- triclinic Ag$_4$Zn$_2$Si$_2$Se$_3$S$_5$ in P1: GW (G0W0@r2SCAN) theoretical band gap 2.61 eV
- tetragonal Si$_7$C in I-42m, at p = 10 GPa: HSE theoretical band gap 0.87 eV
- In3P2As in P-4m2: GGA-PBEsol theoretical band gap 0.22 eV
- 3C-SiC: HSE theoretical band gap 2.25 eV [experiment: band gap = 2.36 eV (3C, 300 K)]
- monoclinic ScYSe$_3$ in P2$_1$/m: GGA-PBEsol theoretical band gap 0.85 eV
- trigonal Ga$_6$Se$_5$S in P3m1, +2.4% uniaxial deformation along [1-100], cell otherwise fixed: HSE06+D3(BJ) theoretical band gap 1.59 eV
- hexagonal LaZn$_3$ in P6$_3$/mmc: r²SCAN theoretical band gap 0.00 eV
- Al3N2P in P3m1, +4.5% shear strain between [0001] and [11-20]: r²SCAN theoretical band gap 0.00 eV
- orthorhombic In$_3$RhGa$_2$ in Immm: r²SCAN theoretical band gap 0.00 eV
- MgAgAl4 in C2/m, +2.4% biaxial strain in the (001) plane, other dimensions held: r²SCAN theoretical band gap 0.00 eV
- cubic HfNiCuIn in F-43m, -3% biaxial strain parallel to (001), zero out-of-plane strain: HISS+SOC theoretical band gap 0.00 eV
- monoclinic Sr$_2$Ge$_4$Sb$_3$As in Cm: LDA theoretical band gap 0.00 eV
- Heusler MgNi$_2$In: HSE03 theoretical band gap 0.00 eV
- tetragonal MgZn$_4$Se$_2$Te$_3$ in I-4m2, under uniaxial strain of -2.4% in the [001] direction: HISS+SOC theoretical band gap 2.21 eV
- cubic PtAg$_3$ in Pm-3m, under uniaxial strain of +3% in the [111] direction: HSEsol theoretical band gap 0.00 eV
- orthorhombic AgCu$_2$AsSe$_4$ in Pmn2$_1$, using the AgCu$_2$AsS$_4$ cell parameters: HSE theoretical band gap 0.00 eV
- cubic Sr$_2$AuAs in Fm-3m: HSE theoretical band gap 0.81 eV
- orthorhombic ordered Sn$_{0.25}$Si$_{0.75}$O$_2$ in Immm: HSE theoretical band gap 5.71 eV
- trigonal Li$_2$H$_6$PtO$_6$ in P-3, -2.25% biaxial strain parallel to (0001), zero out-of-plane strain: rev-vdW-DF2 theoretical band gap 2.79 eV
- SiGe in P3m1: GGA-PBEsol theoretical band gap 0.30 eV [experiment: Si0.5Ge0.5 (alloy, amorphous): optical gap = 1.45 eV (film, hydrogenated a-Si,Ge:H, about 50 at.% Ge, glow discharge, Tauc plot)]
- Sc3Zn in I4/mmm: OFR2 theoretical band gap 0.00 eV
- orthorhombic AgRhSnS$_4$ in Imma: evGW0@r2SCAN theoretical band gap 1.60 eV
- trigonal HfPtSe$_3$Te in P3m1, +1.5% biaxial strain parallel to (0001), zero out-of-plane strain: HSEsol theoretical band gap 0.40 eV
- tetragonal La$_3$O$_4$Cl in P4/mmm: SG4 theoretical band gap 2.87 eV
- orthorhombic CoSiSO$_2$ in Pmc2$_1$, at p = 4 GPa: HSE theoretical band gap 2.80 eV
- orthorhombic ordered Mg$_{0.75}$Zn$_{0.25}$O in Pmmm, biaxially strained by +1.2% in the (001) plane: GGA-PBEsol theoretical band gap 2.81 eV
- orthorhombic CaNiAg in Imma: LDA theoretical band gap 0.00 eV
- B3 BeSe: DD-RSH-CAM theoretical band gap 3.93 eV [experiment: band gap = 4.2 eV]
- Ga2Al3PBi4 in R3m: HISS theoretical band gap 0.00 eV
- orthorhombic MgZn$_3$S$_3$Se in Amm2, -3% biaxial strain parallel to (001), zero out-of-plane strain: MGGAC theoretical band gap 3.37 eV
- tetragonal CdY$_2$ScN in P4/mmm: r²SCAN theoretical band gap 0.00 eV
- rhombohedral CsClF$_6$ in R-3, +1.6% biaxial strain parallel to (0001), zero out-of-plane strain: GGA-PBEsol theoretical band gap 3.51 eV